Computed values

DFT-PBEsol run on Pd5In2Ge in Pbam finished: density of states within about 0.4 eV of the Fermi level = 0.365 states/eV per atom
DFT-r2SCAN run on LaY2Ga6 in P-31m, no. 162 finished: density of states within about 0.4 eV of the Fermi level = 0.399 states/eV per atom
DFT-r2SCAN run on Sr5CaNi3Si9 in Amm2, no. 38 finished: density of states within about 0.4 eV of the Fermi level = 0.313 states/eV per atom, energy of mixing from Ca2NiSi3 and Sr2NiSi3 in the P-62m structure = -6.433 meV/atom
AM05 run on FePt2Ni in P4/mmm, no. 123 finished: density of states within about 0.4 eV of the Fermi level = 0.996 states/eV per atom, spin polarisation near the Fermi level = -53.74 %, largest spin moment on one atom = 3.156 μB
HISS run on Au4Ga3Sn3 in P3m1, no. 156, neutral gold-site vacancy (site 1 of 4), 40 atoms per supercell finished: density of states within about 0.4 eV of the Fermi level = 0.298 states/eV per atom
DFT-HSE06 run on TiCu4ZnAl2 in P4/mmm, neutral Al-on-Zn antisite, 32-atom cell finished: density of states within about 0.4 eV of the Fermi level = 0.314 states/eV per atom
DFT-HSE06 run on HfPd6Al in P4/mmm, no. 123, neutral palladium-site vacancy (next to 2 Al, 2 Hf and 8 Pd), 32 atoms per supercell finished: density of states within about 0.4 eV of the Fermi level = 0.203 states/eV per atom
BEEF-vdW run on Hf2Zr2N3 in P-1, no. 2 finished: density of states within about 0.4 eV of the Fermi level = 0.381 states/eV per atom